Calculated properties

formula, space group, system, theory, remark, result
CoSi2, "Fm-3m, No. 225", "suspended (111)-oriented film, 1.23 nm in thickness,, 12 atomic layers thick, terminated on each side by Si 0.77 Å above the next Co plane before relaxation, ordered top-side F adsorption at 8.2×10¹⁴ atoms/cm²", RPBE on rescaled r2SCAN geometries, this method missed its lab check on elements' work functions, work function Φ averaged over both faces 5.82 eV
pseudomorphic Mo/TaC(100) with a clean substrate surface, -, 3 monolayers, r2SCAN+rVV10, -, "surface work function 3.88 eV; minimum interatomic distance between the first monolayer and substrate C 2.08 Å; Bader partial charge per atom in the first layer 0.17 e; top-layer spin magnetic moment per atom (Hirshfeld, absolute value) 1.11 Bohr magnetons; d-band centre of the outermost atomic layer, referenced to the Fermi energy -0.15 eV"
ZrN, "Fm-3m, No. 225", "suspended 0.44 nm diameter [111]-oriented nanowire, wire stoichiometry Zr5N5, 10 atoms in the 1D unit cell", RPBE on rescaled r2SCAN geometries, this method missed its lab check on elements' work functions; counted from a Fermi level inside its gap, Φ 2.90 eV
NH2 adlayer on the Al-terminated RuAl (100) facet, -, in-plane cell area 1.07 nm², rev-vdW-DF2, the surface itself rearranges, Φ at 14.0 adsorbates per nm² 3.09 eV; layer-averaged Bader charge of the adsorbates at a surface density of 14.0 nm⁻² -0.81 e
layer of adsorbed CO on Mo/Si-terminated tetragonal MoSi2(110), -, in-plane cell area 1.25 nm², rev-vdW-DF2, -, Φ at 6.4 adsorbates per nm² 5.86 eV; layer-averaged Bader charge of the adsorbates at a surface density of 6.4 nm⁻² -0.35 e; Φ at 8.0 adsorbates per nm² 5.67 eV; layer-averaged Bader charge of the adsorbates at a surface density of 8.0 nm⁻² -0.37 e; Φ at 11.2 adsorbates per nm² 5.58 eV; layer-averaged Bader charge of the adsorbates at a surface density of 11.2 nm⁻² -0.40 e
an adlayer of acac on Al/Sc-terminated Al3Sc(111), -, "1.16 nm² cell, acac: acetylacetonate", rev-vdW-DF2, "at best metastable in rev-vdW-DF2; a forced packing, past saturation", Φ at 5.2 adsorbates per nm² 2.96 eV; layer-averaged Bader charge of the adsorbates at a surface density of 5.2 nm⁻² -1.55 e
Nb on Al(100) in pseudomorphic registry, -, 3 monolayers, r2SCAN+rVV10, -, "surface work function 4.58 eV; minimum interatomic distance between the first monolayer and substrate Al 2.85 Å; top-layer spin magnetic moment per atom (Hirshfeld, absolute value) 0.00 Bohr magnetons; d-band centre of the outermost atomic layer, referenced to the Fermi energy 0.83 eV"
an adlayer of NH on Al/Rh-terminated RhAl(110), -, 1.01 nm² cell, rev-vdW-DF2, "the surface itself rearranges; may be far too high, as forms that rebuild the surface were set aside", Φ at 13.8 adsorbates per nm² 3.89 eV; layer-averaged Bader charge of the adsorbates at a surface density of 13.8 nm⁻² -1.19 e